{"formula": "rhombohedral Ca2HgI4", "sg": "R-3m, No. 166", "case": "two-dimensional (2D) nanosheet, 1L", "xc": "SCAN+rVV10", "formation energy from the elements [eV atom⁻¹]": -1.7}
{"formula": "tetragonal ordered Ba0.75Sr0.25InP", "sg": "I4mm, No. 107", "xc": "PBEsol", "formation energy from the elements [eV atom⁻¹]": -0.7}
{"formula": "BaBF5", "sg": "Pmn21", "xc": "PET-MAD-S 1.6 (machine-learned potential)", "formation energy from the elements [eV atom⁻¹]": -3.7}
{"formula": "OsGe", "sg": "P213", "xc": "HSE06", "formation energy from the elements [eV atom⁻¹]": 0.0}
{"formula": "orthorhombic Cu2SeSiTe2", "sg": "Cmc21, No. 36", "xc": "PET-OMAD-S (machine-learned potential)", "formation energy from the elements [eV atom⁻¹]": -0.1}
{"formula": "monoclinic Mo3Nb2TaW3", "sg": "Cm, No. 8", "xc": "PBEsol", "formation energy from the elements [eV atom⁻¹]": -0.1}
{"formula": "cubic Cr3Ru4V", "sg": "Im-3m, No. 229", "xc": "LDA", "remark": "doubtful: it includes the strain energy of another functional's geometry", "formation energy from the elements [eV atom⁻¹]": 0.2}
{"formula": "tetragonal InSn2Y2", "sg": "P4/mbm, No. 127", "xc": "PBEsol", "formation energy from the elements [eV atom⁻¹]": -0.7}
{"formula": "tetragonal BiIn", "sg": "P4/nmm, No. 129", "xc": "HSE06", "remark": "doubtful: it includes the strain energy of another functional's geometry", "formation energy from the elements [eV atom⁻¹]": 0.0}
{"formula": "MoSeTe", "sg": "Pnnm", "xc": "LDA", "remark": "doubtful: it includes the strain energy of another functional's geometry", "formation energy from the elements [eV atom⁻¹]": -0.4}
{"formula": "orthorhombic ordered VTa0.5Nb0.5O4", "sg": "Immm, No. 71", "xc": "PBEsol", "formation energy from the elements [eV atom⁻¹]": -2.6}
{"formula": "monoclinic Cu2HfS3", "sg": "P21/m, No. 11", "xc": "PET-MAD-S 1.6+D3(BJ) (machine-learned potential)", "formation energy from the elements [eV atom⁻¹]": -1.1}
{"formula": "SrMnZrN3", "sg": "P21/m", "xc": "PBEsol", "formation energy from the elements [eV atom⁻¹]": -1.1}
{"formula": "orthorhombic ordered Mg0.5Zn0.5VO3", "sg": "Amm2, No. 38", "xc": "PBEsol", "formation energy from the elements [eV atom⁻¹]": -2.3}
{"formula": "monoclinic Bi2O4Zn", "sg": "C2/m, No. 12", "xc": "SevenNet-l3i5 (machine-learned potential)", "formation energy from the elements [eV atom⁻¹]": -1.2}
{"formula": "tetragonal CuFe2Hf3", "sg": "P4/mmm, No. 123", "xc": "SevenNet-0 (machine-learned potential)", "formation energy from the elements [eV atom⁻¹]": -0.3}
{"formula": "monoclinic ordered Cs0.5K0.5ZnSb0.25P0.75", "sg": "Cm, No. 8", "xc": "PET-MAD-S 1.6 (machine-learned potential)", "formation energy from the elements [eV atom⁻¹]": -0.5}
{"formula": "hexagonal C2GaSeTi4", "sg": "P-6m2, No. 187", "xc": "HSE06", "remark": "doubtful: it includes the strain energy of another functional's geometry", "formation energy from the elements [eV atom⁻¹]": -1.0}
{"formula": "ScAgZnAl", "sg": "F-43m", "xc": "optPBE-vdW", "remark": "doubtful: it includes the strain energy of another functional's geometry", "formation energy from the elements [eV atom⁻¹]": -0.3}
{"formula": "monoclinic CsSe2V", "sg": "C2/c, No. 15", "xc": "SevenNet-l3i5 (machine-learned potential)", "formation energy from the elements [eV atom⁻¹]": -1.0}
{"formula": "LaPt4Pd", "sg": "P6/mmm", "xc": "PET-OMat-S (machine-learned potential)", "formation energy from the elements [eV atom⁻¹]": -0.8}
{"formula": "hexagonal AlPtZr", "sg": "P-62m, No. 189", "xc": "rev-vdW-DF2", "remark": "doubtful: it includes the strain energy of another functional's geometry", "formation energy from the elements [eV atom⁻¹]": -1.1}
{"formula": "hexagonal FeGa2Ta6", "sg": "P-62m, No. 189", "xc": "SevenNet-l3i5 (machine-learned potential)", "formation energy from the elements [eV atom⁻¹]": -0.2}
{"formula": "rhombohedral ordered Sc0.625Al0.375N", "sg": "R-3m, No. 166", "xc": "LDA", "remark": "doubtful: it includes the strain energy of another functional's geometry", "formation energy from the elements [eV atom⁻¹]": -2.1}
{"formula": "orthorhombic Hg2MgSSe2", "sg": "Cmc21, No. 36", "xc": "PBEsol", "formation energy from the elements [eV atom⁻¹]": -0.6}
{"formula": "monoclinic ordered InTe0.25Se0.5S0.25", "sg": "Pm, No. 6", "xc": "PBEsol+D3(BJ)", "remark": "doubtful: it includes the strain energy of another functional's geometry", "formation energy from the elements [eV atom⁻¹]": -0.4}
{"formula": "monoclinic Se8TaTiZr2", "sg": "C2/m, No. 12", "xc": "rev-vdW-DF2", "formation energy from the elements [eV atom⁻¹]": -1.2}
{"formula": "rhombohedral Cu2Mg4Ni", "sg": "R-3m, No. 166", "xc": "OFR2", "remark": "doubtful: it includes the strain energy of another functional's geometry", "formation energy from the elements [eV atom⁻¹]": 0.0}
{"formula": "rhombohedral ordered TlO3Br0.5Cl0.5", "sg": "R3m, No. 160", "xc": "r2SCAN", "formation energy from the elements [eV atom⁻¹]": -0.3}
{"formula": "Co5Al5Ga", "sg": "Imm2", "xc": "PBEsol", "formation energy from the elements [eV atom⁻¹]": -0.5}
{"formula": "triclinic ordered AgGe2As1.5P1.5", "sg": "P1, No. 1", "xc": "PBEsol", "formation energy from the elements [eV atom⁻¹]": 0.0}
{"formula": "SnGe2", "sg": "I-4m2", "xc": "PBEsol", "formation energy from the elements [eV atom⁻¹]": 0.0}